First-principles data

HSE06 on r²SCAN geometries run on a-InGaZnO4, In atom (neighbours O at 2.08, 2.11, 2.20, 2.24, 2.25 and 2.41 Å; nearest metal Zn at 2.99 Å; 4.59 Å from the defect) at an O vacancy (charge +1; the missing O was bonded to 2 Ga and 1 Zn; nearest metals Ga at 1.7 Å, Zn at 1.9 Å, In at 2.8 Å, Ga at 2.8 Å and In at 3.4 Å) (remark: not checked against measurements; a learned potential made the glass; this method's Ga and In couplings were 30 to 70% too small in two measured radicals; the isotropic part lacks core polarization; this form is never the stable one in HSE06) finished: A_iso(¹¹⁵In) = 99.0 MHz, weakest principal hyperfine coupling to the indium-115 nucleus = 97.0 MHz, principal ¹¹⁵In hyperfine coupling constant of intermediate magnitude = 97.0 MHz, strongest principal hyperfine coupling to the indium-115 nucleus = 104 MHz